Simulation summary

We ran rev-vdW-DF2//r2SCAN+rVV10 on the etch step (*O)3Si(OH) + HF(g) + H2O(g) → (*O)3SiF + H2O(g) + H2O(g) (HF replacing OH, with H2O as the proton's relay) on trimethylsilylated amorphous SiO2 (2.1 OSi(CH3)3 nm⁻², 2.1 OH nm⁻²) (at the Si atom initially coordinated to four O atoms at 1.60, 1.61, 1.62 and 1.65 Å, breaking the 1.62 Å bond, 1.45 nm² supercell) (remark: not checked against measurements; one patch of a glass that a learned potential made; one site of one small amorphous model) and found that its simultaneous adsorption energy of both reactant molecules (below zero when bound) is -1.12 eV, its net energy change from isolated reactants to isolated products is -0.02 eV, its ΔE on going from isolated reactants to isolated products at the preferred site among those tested is -0.16 eV, its reaction energy ΔEr (free reactants to adsorbed products, desorption excluded) is -1.12 eV and its energy to remove the two co-adsorbed product molecules to the gas phase is 1.10 eV.
When the reaction N-SiH(NMe2)2* + NH3 + NH3 → N-SiH(NH2)(NMe2)* + HNMe2 + NH3 (co-reactant's ligand exchange; following N-H* + SiH(NMe2)3 → N-SiH(NMe2)2* + HNMe2; the grafted Si is bonded to one NH of the surface) on β-Si3N4(0001) with 6.0 NH2 and 6.0 NH per nm² (1.50 nm² cell) is calculated with RPBE//r2SCAN+rVV10 (remark: not checked against measurements), the Eco-ads (both molecules, before reaction), negative if bound is 0.00 eV, the net energy change from isolated reactants to isolated products is -0.07 eV, the final-state energy with the by-product desorbed, referenced to the isolated reactants (best site found) is -0.31 eV, the energy of reaction with all products still adsorbed, relative to the isolated reactants is 0.00 eV and the E_des (both gaseous products) is -0.07 eV.